Calculated properties

| compound | symmetry | system | method | result |
|---|---|---|---|---|
| In2Ga2N3As | Pm | - | r2SCAN-L | near-Fermi-level density of states (DOS, window half-width ≈ 0.4 eV) 0.109 states/eV per atom |
| Ba₂Ti₃MnAs₄O₂ | No. 69 | - | r²SCAN | net magnetic moment μ 0.36 μB per atom |
| Ag₂CdSiS₃Te | No. 8 | - | r2SCAN+SOC | calculated min. direct gap 1.140 eV |
| LiCaRuGa₃ | No. 160 | - | GGA-PBEsol | bulk modulus B_0 85 GPa |
| La2ZnHgHf2As6 | Pm | - | HSE03 | calculated electronic band gap 0.00 eV |
| HfTiGaC | No. 164 | - | AM05 | E_form -0.79 eV per atom |
| Ge₄Si₃C | No. 156 | - | HSE12 | V/N 18.9 Å3/atom |
| Ag₃CuCl₄ | No. 121 | ε_biax = +2.4% in the (100) plane | GFN1-xTB (tight binding) | lowest ω_opt(Γ) (< 0 if imaginary) 43.34 cm^-1 |
| Rb2AuCuSe2 | C2/m | -1% uniaxial strain along [100] | DD-r2SCANH | calculated min. direct gap 3.178 eV |
| ZnInAsSe | No. 160 | - | r²SCAN | electron effective mass 0.06 mₑ |
| CoCuAl₂ | No. 26 | - | r2SCAN+rVV10 | E_form -0.27 eV per atom |
| InTlSe2 | R3m | - | GGA-PBEsol | E_form -0.37 eV per atom |